Calculated properties

crystal	space group	system	method	remark	distance from the N atom to its nearest neighbour, Ge (charge -1) [Å]	distance from the N atom to its nearest neighbour, Ge (charge -3) [Å]
Ge4Se3S	P-1, triclinic	interstitial nitrogen atom (N_i), atomically ordered alloy	DD-RSH-CAM	this charge state isn't settled	1.78	1.84